DFT results

## B1 carborundum
PBE results
electronic DOS in a window of about ±0.2 eV centered on the Fermi energy: 0.135 states/eV per atom